Task: estimate the DD-r2SCAN result for an O(Si) center in Si-I (minimum-energy configuration at every charge state).
Answer: charge-state +1 relaxation volume, Fermi level pinned to the valence band edge -4.8 Å3, relaxation volume ΔV_rel of the +1 charge state, Fermi energy at the conduction band edge -7.5 Å3, minimum dE_f/dε over defect orientations for biaxial tensile strain in the (001) plane, q = +1, EF at the VBM -17 meV/%, max. slope of formation energy vs. (001) biaxial tensile strain across orientational variants of the defect, q = +1, EF = VBM 147 meV/%, rate of change of the formation energy with uniaxial-stress tensile strain along [110], q = +1, Fermi energy at the valence band edge, lowest value over orientations -8 meV/% and max ∂E_form/∂ε for [110] uniaxial stress, tension positive, maximum taken over orientations, charge state q = +1, εF = VBM 126 meV/%